Calculated properties

r2SCAN+rVV10 run on Si(100)-(2×1), with one H on each dimer atom, reaction Si-H* + WCl5 → Si-WCl4* + HCl (ligand exchange on a hydrogen-ended surface), 1.18 nm² cell (remark: its k-points omit Γ, so the gap may be too wide) finished: energy of the slab's highest occupied state with respect to vacuum prior to reaction = -5.25 eV, E_LUMO − E_vac of the slab before reaction = -3.56 eV, energy of the slab's highest occupied state with respect to vacuum after reaction and desorption of any gaseous byproduct = -5.52 eV
r2SCAN+rVV10 run on α-cristobalite SiO2(101) with 4.9 single silanols per nm², reaction O-H* + SiMe4 → O-SiMe3* + CH4 (first ligand exchange), 1.63 nm² cell finished: energy of the slab's highest occupied state with respect to vacuum after reaction and desorption of any gaseous byproduct = -7.39 eV, position of the reacted slab's lowest empty electronic state relative to E_vac after release of any product gas = -1.37 eV, difference in surface-normal dipole per cell, reacted surface without any gaseous product minus the step's starting surface (positive towards the vacuum) = 0.20 e Å
r2SCAN+rVV10 run on β-Si3N4(0001) with NH2 at 6.0 × 10¹⁴ cm⁻² and NH at 6.0 × 10¹⁴ cm⁻², reaction N-WF3(NH2)2* + NH3 → N-WF2(NH2)3* + HF (co-reactant's ligand exchange; following N-H* + WF6 → N-WF5* + HF and then N-WF5* + NH3 → N-WF4(NH2)* + HF and then N-WF4(NH2)* + NH3 → N-WF3(NH2)2* + HF; the grafted W is bonded to one N of the surface; one surface proton has also moved), periodic cell with a 1.50 nm² cross section finished: energy of the slab's highest occupied state with respect to vacuum prior to reaction = -5.63 eV, E_LUMO − E_vac of the slab before reaction = -2.33 eV, energy of the slab's highest occupied state with respect to vacuum after reaction and desorption of any gaseous byproduct = -5.70 eV, position of the reacted slab's lowest empty electronic state relative to E_vac after release of any product gas = -2.29 eV